Crystal, Space group, System, Functional, Remark, Calculated band gap [eV]
gallium selenide, -, two-dimensional crystal, HSE, -, 3.09
ordered Ge0.125Si0.875, No. 215, "ε_biax = -2.25% in the (001) plane, all other strains zero", GGA-PBEsol, doubtful: the gap is so narrow that the bands may be crossed or inverted, 0.12